DFT results

detailed balance with unit sticking on optB88-vdW//rev-vdW-DF2 predicts that CH3F adsorbed on Al-terminated D023-ZrAl3(110) (remark: the same calculation in rev-vdW-DF2 missed its lab check on binding energies) has a log10 k_des (s⁻¹) at 200 °C of 11.7, a log10 k_des (s⁻¹) at 300 °C of 12.1 and a log10 k_des (s⁻¹) at 400 °C of 12.3.